First-principles data

Formula; Symmetry; Case; Functional; Remark; Surface energy [J/m2]
B5PAs2Sb2; Imm2; (010) slab, 5.2 Å film; DFT-r2SCAN; -; 1.42
Sc3CAs; Cmcm; (100) slab, 5.3 Å film; SOGGA; doubtful: it includes the strain energy of another functional's geometry; 1.90